Calculated properties

Calculations on gaseous MoOCl(NEt2) (name: chloro(diethylamido)oxomolybdenum) with PBE0-D3(BJ)//ωB97X-D3(BJ) (remark: not checked against measurements) yield an anion vertical electron detachment energy (VEDE) of 1.27 eV.
With BEEF-vdW + harmonic transition-state theory on rescaled rev-vdW-DF2 geometries and vibrations, we obtain for outward diffusion of O at the Cu(110) surface (1.8 O atoms/nm², from its most stable site 2.15 to 4.3 Å deep to that up to 2.15 Å deep) a log₁₀[k(200 °C)/s⁻¹] of 9.1, a log₁₀[k(300 °C)/s⁻¹] of 9.8 and a log₁₀[k(400 °C)/s⁻¹] of 10.2.
Calculations on the Cr_Si defect in α-quartz SiO2 (space group P3221) (charge +1, spin 1/2, about C2 symmetry, nucleus: O with 1 Si at 1.67 Å and 1 Cr at 1.68 Å, 1.68 Å from the atom with the most spin, mean of 2 alike) with HSE06 yield a principal component of A(¹⁷O) with the smallest absolute value of 6.86 MHz, an intermediate-magnitude principal value of the ¹⁷O hyperfine tensor of 16.5 MHz, a largest-magnitude principal value of the ¹⁷O hyperfine tensor of -22.2 MHz and a core spin-polarisation contribution to A_iso(¹⁷O) of 2.33 MHz.
Calculations on gaseous PH2(OMe) (name: methoxyphosphine) with ωB97X-D3(BJ) yield a distance from central P to ligand H of 1.428 Å, a R_P–O of 1.636 Å, an angle subtended at P by two H atoms of 92 degrees and a H–P–O interatomic angle of 100 degrees.